With DFT-PBE, we obtain for Pd7Cu3 in C2 a mean bond length between the Pd site and its 12 nearest neighbours of 2.744 angstrom.
With DFT-PBE, we obtain for Co₃Pd in C2/m a mean bond length between the Pd site and its 12 nearest neighbours of 2.609 angstrom.
Calculations on MnFe₄Pt₂Pd₃ in Pm with DFT-PBE yield a mean bond length between the Pd site and its 12 nearest neighbours of 2.717 angstrom.
With DFT-PBE, we obtain for MnFe4Pd11 in Cm a mean bond length between the Pd site and its 12 nearest neighbours of 2.749 angstrom.